Simulation summary

At the HSE06 level, Rb$_2$NaIrO$_6$ (Fm$\bar{3}$m, no. 225) shows a formation enthalpy of -0.78 eV per atom. According to PBEsol, SnSiC$_2$ (Cm, no. 8) has a density of states within about 0.4 eV of the Fermi energy of 0.068 states/eV per atom, an ω$_{max}$(Γ) of the simulation cell of 989.9 cm^-1 and a ΔE$_{mix}$ vs. Imm2 SiC and Imm2 SnC of 83.67 meV/atom. At the PET-MAD-S 1.6 (machine-learned potential) level, BaLaPd2Ga2 (P-3m1) shows an elastic tensor component C$_{44}$ of 16.82 GPa, a Poisson's ratio (Hill) of 0.409, a speed of sound (longitudinal, polycrystalline) of 3.344 km s⁻¹, a polycrystalline shear wave velocity of 1.311 km s⁻¹ and a θ$_D$ from elastic constants of 151.2 K. According to MVS, CsKTe (P4/nmm, no. 129) has an average electron effective mass of 0.31 m_0. According to PBEsol, BaMgZn2Ga2 (P-3m1) has a formation enthalpy of -0.31 eV per atom. According to OFR2, La$_5$YAu$_4$Li$_2$ (I4mm, no. 107) (remark: doubtful: it includes the strain energy of another functional's geometry) has a formation enthalpy of -0.51 eV per atom. According to PET-OMat-S (machine-learned potential), RuIrNiAl3 (P3m1) has an incompressibility of 193 GPa. At the HSE06 level, HfZr3Ir4As4 (P-43m) shows a formation enthalpy of -1.15 eV per atom. At the HSE06 level, YMnIr$_2$Al (I$\bar{4}$m2, no. 119) (remark: not the ground state) shows a cell volume per atom of 18.1 Å³/atom. According to PBEsol, BeAu$_2$ (I4/mmm, no. 139) has a bulk resistivity at room temperature of 7.1 micro-ohm cm. According to HSEsol, RhIrNi$_2$Al$_4$ (Pmm2, no. 25) has a density of states within about 0.2 eV of the Fermi energy of 0.289 states/eV per atom. At the LDA level, AgAuCdGeTe4 (I-4) (remark: without LO-TO splitting) shows a highest-frequency Γ mode without LO–TO splitting of 211 cm^-1.